DFT results

A Zn atom (with a share of the trapped electrons; neighbours O at 2.02, 2.04 and 2.19 Å; nearest metal Ga at 2.64 Å; 1.73 Å from the defect) at an O vacancy (charge 0; the missing O was bonded to 1 In, 2 Ga and 1 Zn; nearest metals Ga at 1.5 Å, Zn at 1.7 Å, Ga at 2.4 Å, In at 2.5 Å and In at 3.5 Å) in a-InGaZnO4 cooled at a rate of 270 × 10¹² K/s was studied in LAK on r2SCAN geometries (remark: such values missed their lab check; a learned potential made the glass), where its quadrupole coupling C_Q of ⁶⁷Zn equals 19.4 MHz and its field-gradient asymmetry η equals 0.51.